TASK predicts that Ta_Hf point defect close to the interface of amorphous HfO$_2$ on amorphous SiO$_2$ (a-HfO$_2$ side, 0.1 Å from interface 2, site with 7 O nearest neighbors) (remark: one site in one model; includes a wider rearrangement of the stack; not converged with the cell's size; the same calculation in HSE06 missed its lab check) has an effective correlation energy U (charge -1) of 0.29 eV, an effective correlation energy U (charge -2) of -0.13 eV and an effective correlation energy U (charge -3) of 1.10 eV. HISS gives a-In-Ga-Zn-O (In:Ga:Zn = 1:3:6) containing an O_i defect (at a site where it relaxes in charge state 0 to a peroxide ion, with O–Zn bonds of 1.92, 1.95 and 2.24 Å on one O and 1.98 and 2.10 Å on the other) (remark: a learned potential made the glass; not checked against measurements, and a related check on crystals missed; a single hole may be bound too weakly; one site in one model; includes a lasting rearrangement of the glass) an effective correlation energy U of -0.03 eV. HISS predicts that a near-interface carbon interstitial in SiO$_2$/4H-SiC(1$\bar{1}$00) (6.2 Å deep in the 4H-SiC at interface 2, +2 charge state bonded to 1 C + 2 Si, -2 charge state bonded to 4 Si) (remark: one site in one model; the same calculation in HSE06 missed its lab check) has an effective correlation energy U (charge +1) of 0.76 eV. TASK gives interstitial H in the near-interface region of the HfO$_2$/GaN(0001) system (Ga-face (0001) GaN against a-HfO$_2$, interface 1, 1.0 Å into the amorphous side, neighbours 1 O (charge +1) or 2 Hf (charge -1)) (remark: one site in one model; the H stays a proton, with its electrons on the stack's own atoms; not converged with the cell's size; the same calculation in HSE06 missed its lab check) an effective correlation energy U (charge 0) of -2.71 eV. r2SCAN predicts that interstitial H near the SiO$_2$/Al$_{0.25}$Ga$_{0.75}$N interfaces on both polar faces (1.5 Å deep in a-SiO$_2$ beyond interface no. 1 (metal-polar Al$_{0.25}$Ga$_{0.75}$N(0001)), attached to 1 N at charge state +1, to 1 Al at charge state -1) (remark: one site in one model; the H stays a proton, with its electrons on the stack's own atoms; its depth differs with its charge; the same calculation in HSE06 missed its lab check) has an effective correlation energy U (charge 0) of -1.86 eV. HISS predicts that V_O near the a-HfO$_2$/a-Al$_2$O$_3$ interface (a-Al$_2$O$_3$ side, 3.0 Å from interface 1, site with 3 Al nearest neighbors) (remark: one site in one model; not converged with the cell's size; a lower structure may be missing; the same calculation in HSE06 missed its lab check) has an effective correlation energy U (charge +1) of -0.67 eV. HSE06 gives Zn_Al point defect close to the interface of amorphous Al$_2$O$_3$ on amorphous InGa$_3$Zn$_2$O$_8$ (a-InGa$_3$Zn$_2$O$_8$ side, 0.2 Å from interface 1, site with 5 O nearest neighbors) (remark: one site in one model; involves a charge at which the stack's own anions bond to each other; this method missed its lab check) an effective correlation energy U (charge 0) of -0.47 eV. TASK gives a near-interface V_Al in a pseudomorphic Al$_{0.5}$Ga$_{0.5}$N/GaN(0001) heterostructure (3.5 Å into the Al$_{0.5}$Ga$_{0.5}$N from interface 2, the N-face (000$\bar{1}$) of GaN against Al$_{0.5}$Ga$_{0.5}$N, site bonded to 4 N) (remark: one site in one model; the defect moves or rebonds away from this site; a broken-symmetry spin state; the same calculation in HSE06 missed its lab check) an effective correlation energy U (charge +1) of 0.24 eV. TASK predicts that a Ga vacancy near the interface between Al$_2$SiO$_5$ and GaN(0001) (GaN side of interface 2, the N-face (000$\bar{1}$) of GaN facing Al$_2$SiO$_5$, 4.1 Å in, 4 N neighbours) (remark: one site in one model; the defect moves or rebonds away from this site; not converged with the cell's size; the same calculation in HSE06 missed its lab check) has an effective correlation energy U (charge +2) of -0.14 eV and an effective correlation energy U (charge +1) of 0.27 eV. r2SCAN gives Ga_Hf point defect close to the interface of amorphous HfO$_2$ on amorphous In$_3$GaZn$_2$O$_8$ (a-HfO$_2$ side, 1.2 Å from interface 2, site with 6 O nearest neighbors) (remark: one site in one model; involves a charge at which the stack's own anions bond to each other; the same calculation in HSE06 missed its lab check) an effective correlation energy U (charge 0) of -0.46 eV. HISS predicts that H interstitial close to the Ge(001)/HfO$_2$ interface (3.8 Å into the amorphous HfO2 from interface 1, the upper (001) face of Ge against HfO2, bonded to 1 O at charge +1, bonded to 3 Hf at charge -1) (remark: one site in one model; includes a wider rearrangement of the stack; its rebonding leaves an atom further out short of a bond; its depth differs with its charge; the same calculation in HSE06 missed its lab check) has an effective correlation energy U (charge 0) of -2.26 eV. HSE06 gives Zn on Al's site near the interface of amorphous Al2O3 on amorphous InGaZnO4 (0.0 Å into the amorphous InGaZnO4 from interface 1, at a site bonded to 5 O) (remark: one site in one model; involves a charge at which the stack's own anions bond to each other; this method missed its lab check) an effective correlation energy U (charge 0) of -0.75 eV. HISS gives a Si vacancy near the interface of pseudomorphic Si on Si0.75Ge0.25(001) (2.1 Å into the Si0.75Ge0.25 from interface 1, at a site bonded to 4 Si) (remark: one site in one model; a nearby site is lower; a lower state of another sort isn't counted; the same calculation in HSE06 missed its lab check) an effective correlation energy U (charge +1) of 0.37 eV, an effective correlation energy U (charge 0) of 0.29 eV and an effective correlation energy U (charge -1) of 0.32 eV. TASK gives a silicon vacancy near the interface of SiO$_2$ with the (001) surface of relaxed Si$_{0.5}$Ge$_{0.5}$ (0.8 Å into the Si0.5Ge0.5 from interface 2, at a site bonded to 1 Ge + 2 O + 1 Si) (remark: one site in one model; the defect moves or rebonds away from this site; the same calculation in HSE06 missed its lab check) an effective correlation energy U (charge -1) of 0.52 eV. r2SCAN predicts that a near-interface Si vacancy in SiO$_2$/Si(111) (4.9 Å into the Si from interface 1, Si coordination 4) (remark: one site in one model; a nearby site is lower; a lower state of another sort isn't counted; the defect moves or rebonds away from this site; the same calculation in HSE06 missed its lab check) has an effective correlation energy U (charge -1) of 0.33 eV. HISS gives interstitial H near the interfaces of Hf$_{0.5}$Zr$_{0.5}$O$_2$ on an interfacial SiO$_2$ layer on Si(001) (SiO$_2$ on the top face of Si(001), in the amorphous SiO$_2$ 0.7 Å from interface 1, 2-fold Si-coordinated at charge +1, 1-fold at charge -1) (remark: one site in one model; its rebonding leaves an atom further out short of a bond; not converged with the cell's size; its depth differs with its charge; the same calculation in HSE06 missed its lab check) an effective correlation energy U (charge 0) of 0.11 eV. HSE06 gives interstitial O near the interface of amorphous Al2O3 on β-Ga2O3(-201) (0.7 Å into the β-Ga2O3 from interface 1, bonded to 3 Ga at charge +1, bonded to 3 Ga at charge -2) (remark: one site in one model; the defect moves or rebonds away from this site; its depth differs with its charge; this method missed its lab check) an effective correlation energy U (charge 0) of 2.55 eV. HSE06 gives a near-interface Si vacancy in Si$_4$O$_5$N$_2$/Si(001) (0.6 Å deep in the Si from interface 2, site with 2 O and 2 Si bonds) (remark: one site in one model; a nearby site is lower; a lower state of another sort isn't counted; the defect moves or rebonds away from this site; includes a wider rearrangement of the stack; its rebonding leaves an atom further out short of a bond; this method missed its lab check) an effective correlation energy U (charge -1) of -0.11 eV. HSE06 gives a Ga vacancy near the interface of Al2O3 on In0.5Ga0.5As(110) (5.0 Å into the In0.5Ga0.5As from interface 1, the upper (110) face of In0.5Ga0.5As against Al2O3, at a site bonded to 4 As) (remark: one site in one model; includes a wider rearrangement of the stack; not converged with the cell's size; this method missed its lab check) an effective correlation energy U (charge -2) of 0.16 eV. HSE06 gives an interstitial O$_2$ molecule in a-InGaO with In:Ga = 1:5 (void-adjacent site where it sits as triplet O$_2$ in charge state 0, neither O bonded to a metal) (remark: a learned potential made the glass; not checked against measurements, and a related check on crystals missed; one site in one model) an effective correlation energy U of 0.52 eV. HSE06 predicts that V_P near the Al$_2$O$_3$/InP(001) interface with In termination (1.9 Å into the InP from interface 2, the lower cation-terminated (001) face of InP against Al2O3, at a site bonded to 4 In) (remark: one site in one model; this method missed its lab check) has an effective correlation energy U (charge -2) of -0.03 eV. HSE06 predicts that nitrogen interstitial close to the SiO$_2$/Si$_3$N$_4$ interface (depth of 1.2 Å in amorphous SiO$_2$ from interface 1, 1 N neighbor(s) in charge state +3, 3 Si neighbor(s) in charge state -3) (remark: one site in one model; includes a wider rearrangement of the stack; the defect moves or rebonds away from this site; its depth differs with its charge; this method missed its lab check) has an effective correlation energy U (charge -1) of 2.19 eV. r2SCAN gives V_O near the a-La$_2$O$_3$/a-SiO$_2$ interface (a-SiO$_2$ side, 4.6 Å from interface 2, site with 2 Si nearest neighbors) (remark: one site in one model; includes a wider rearrangement of the stack; not converged with the cell's size; the same calculation in HSE06 missed its lab check) an effective correlation energy U (charge 0) of 4.46 eV. r2SCAN gives an As vacancy near the interface of pseudomorphic In0.5Ga0.5As on InP(001) (3.7 Å into the In0.5Ga0.5As from interface 1, at a site bonded to 2 Ga + 2 In) (remark: one site in one model; not converged with the cell's size; the same calculation in HSE06 missed its lab check) an effective correlation energy U (charge 0) of -0.07 eV and an effective correlation energy U (charge -1) of 0.43 eV.